First-principles data

crystal, space group, case, functional, remark, DOS within ~0.2 eV of EF [states/eV per atom]
Ge₂Pt₃Si₂Zr, Pm, -, r²SCAN+rVV10, -, 0.371
In₂Lu₆O, Fm3̄m, -, r²SCAN-L, -, 0.916
AgAuIn₄Yb₂, Amm2, +1.5% [010] uniaxial strain, GGA-PBEsol, "doubtful: the average over energy may be far from the value at the Fermi level itself, and can even change the other way", 2.301
AuIrMo, P2₁/m, -, DFT-LDA, -, 0.654